AlGaInYN4 (#6)
functional: BLYP
remark: doubtful: it includes the strain energy of another functional's geometry
formation enthalpy: -0.7 eV/atom

Al3In3P5As (#156)
functional: BEEF-vdW
remark: doubtful: it includes the strain energy of another functional's geometry
formation enthalpy: -0.4 eV/atom

PbBa2GeO6 (#4)
functional: MACE-MPA-0 (machine-learned potential)
formation enthalpy: -2.1 eV/atom

Pb2NiRhCa (#119)
functional: SevenNet-l3i5 (machine-learned potential)
remark: doubtful: it relaxed to a cell whose proportions differ from the given one's by over 8%
formation enthalpy: -0.1 eV/atom

In2TlK3I6 (#8)
functional: SevenNet-l3i5 (machine-learned potential)
formation enthalpy: -1.1 eV/atom

B2 VRu (Pm-3m)
functional: PBEsol
formation enthalpy: -0.2 eV/atom

Pb6Se5Te (C2/m)
functional: r2SCAN
formation enthalpy: -0.6 eV/atom

ZrTa2Ru (P4mm)
functional: r2SCAN
formation enthalpy: -0.3 eV/atom

V2Cu2MgBaO8 (#147)
functional: SCAN+rVV10
formation enthalpy: -2.5 eV/atom

Mn2EuP2 (#164)
functional: PBEsol
formation enthalpy: -0.8 eV/atom

Cu2RbCs3As2 (#6)
functional: vdW-DF2
formation enthalpy: -0.5 eV/atom

ZrAuGe2 (P4/mmm)
functional: OFR2
formation enthalpy: -0.4 eV/atom

YRhCuZn (F-43m)
functional: OFR2
formation enthalpy: -0.3 eV/atom

CdHg2S3 (Imm2)
functional: r2SCAN
formation enthalpy: -0.4 eV/atom

ZrScSi2Sb2 (#99)
functional: r2SCAN
formation enthalpy: -0.6 eV/atom

InAuSc2 (#123)
functional: PET-MAD-S 1.6 (machine-learned potential)
formation enthalpy: -0.7 eV/atom

Ti4Cr (I4/m)
functional: r2SCAN+rVV10
formation enthalpy: 0.1 eV/atom

WZr3SSe7 (#6)
functional: rVV10
formation enthalpy: -1.0 eV/atom

AuMoTi2 (#225)
functional: PBEsol
formation enthalpy: -0.3 eV/atom

InPdSb (#69)
functional: MACE-MPA-0 (machine-learned potential)
formation enthalpy: -0.3 eV/atom

WPbO5 (#8)
functional: r2SCAN+rVV10
remark: doubtful: it includes the strain energy of another functional's geometry
formation enthalpy: -1.6 eV/atom

WSnZn2Mg2O8 (#12)
functional: LDA
remark: doubtful: it includes the strain energy of another functional's geometry
formation enthalpy: -2.2 eV/atom

Al3In2P2As3 (#160)
functional: PET-MAD-S 1.6 (machine-learned potential)
formation enthalpy: -0.5 eV/atom

Al4GaN5 (#82)
functional: r2SCAN
formation enthalpy: -1.4 eV/atom

Cd4S2SeTe (#115)
functional: PBEsol+D3(BJ)
remark: doubtful: it includes the strain energy of another functional's geometry
formation enthalpy: -0.5 eV/atom

PtCuCaSi2 (#119)
functional: r2SCAN
formation enthalpy: -0.7 eV/atom

VGeSb (I4mm)
functional: SCAN
formation enthalpy: 0.0 eV/atom

In2B3P4As (R3m)
functional: r2SCAN+D4
remark: doubtful: it includes the strain energy of another functional's geometry
formation enthalpy: -0.1 eV/atom

SrBa3AsSe2I (#6)
functional: MS2
remark: doubtful: it includes the strain energy of another functional's geometry
formation enthalpy: -1.8 eV/atom

GeSi5 (#119)
functional: LDA
remark: doubtful: it includes the strain energy of another functional's geometry
formation enthalpy: 0.0 eV/atom

V2Rh3Ir3 (P-6m2)
functional: PBEsol
formation enthalpy: -0.5 eV/atom

HfTiSe4 (Pmn21)
functional: GAM
remark: doubtful: it includes the strain energy of another functional's geometry
formation enthalpy: -0.6 eV/atom